r2SCAN+U (on a learned potential's structures, which DFT didn't relax again where its forces were small, with any size correction from that potential's own relaxations) predicts that orthorhombic NaCaMnO$_{4}$ (Cmcm, #63) (remark: here with no correction for the supercell's size) has a migration barrier for interstitial H in all three directions of 0.919 eV.